DFT results

Task: estimate the r²SCAN+rVV10 result for monoclinic YPS4 (yttrium thiophosphate) (P21/c, no. 14).
Answer: formation energy -1.15 eV/atom